Computed values

Ti4Co5Ag(110) slab (space group P4/mmm), slab thickness = 8.4 Å | PBEsol | work function: 4.37 eV
Ni3CuSn3 (space group Cm), (010) surface, 6.1 Å film | r2SCAN | work function: 4.47 eV